| crystal | symmetry | case | observed | functional | net magnetization [μ_B/atom] |
|---|---|---|---|---|---|
| bcc Ni | - | - | Ni (bcc, Im-3m): saturation moment per atom = 0.52 μB (film under 3.5 nm thick on GaAs(001)) | PBEsol | 0.57 |
| Cd2Mn3O8 | C2/m | - | - | PBE+U | 0.69 |
| Fe2CoNiB2 | Pma2 | +1.5% biaxial strain in the (001) plane, other dimensions held | - | PBEsol | 0.79 |
| Mn6SnBi | P-6m2, hexagonal | -3% biaxial strain in the (11-20) plane, other dimensions held | - | LDA | 1.32 |
| BiMn3O6 | P6_3mc, hexagonal | - | - | PBE+U | 1.20 |
| Fe2CoNi | I-4m2, tetragonal | - | - | PBE | 1.80 |
| FeSi | P6_3/mmc, hexagonal | started as wurtzite | FeSi (phase not stated): saturation moment per atom = 0.1 μB (5 K, disordered alloy, per Fe atom, magnetisation measurements) | LDA | 0.78 |
| V2NbMoO8 | Cmmm, orthorhombic | +2% biaxial strain in the (100) plane, other dimensions held | - | PBE | 0.37 |